Simulation summary

With TM, we obtain for Ca2Ir2GaSi (P4mm) a density of states within about 0.2 eV of the Fermi energy of 0.457 states/eV per atom. With DFT-PBEsol, we obtain for Ca2Rh3Zn (R-3m) a C33 of 196.7 GPa, a C44 of 38.52 GPa, a directionally averaged bare plasma frequency of 3.262 eV, an intraband plasma energy for polarisation parallel to the basal plane of 3.688 eV, an ω_p ∥ c of 2.172 eV and an orientation-averaged ρλ product of 17.62 10⁻¹⁶ Ω m². With DFT-r2SCAN, we obtain for NbPd (Pmma) a ΔE_f of -0.27 eV atom⁻¹. Calculations on MoPAs (C2/m) with r2SCAN+SOC yield an average volume per atom of 15.7 Å^3/atom. Calculations on tetragonal EuIr₂Ge₂ (I4/mmm) with MS-PBEl (remark: doubtful: it includes the strain energy of another functional's geometry) yield a ΔE_f of -0.74 eV atom⁻¹. Calculations on cubic CrAu₃ (Pm-3m) with PET-OMat-S (machine-learned potential) (remark: without LO-TO splitting) yield a highest Γ-point phonon frequency of 172 cm⁻¹. Calculations on cubic Mg₂HgGe (Fm-3m) with DFT (LDA) yield an arithmetic mean of the Voigt and Reuss shear moduli of 35.48 GPa, a polycrystalline Young's modulus (Hill) of 90.08 GPa, a C11 of 127.1 GPa, a C12 of 34.13 GPa, a C44 of 29.59 GPa and a Voigt-Reuss-Hill Poisson ratio ν_VRH of 0.269. With DFT (LDA), we obtain for rhombohedral SbInO₃ (R3c) (remark: doubtful: it includes the strain energy of another functional's geometry) a ΔE_f of -1.71 eV atom⁻¹.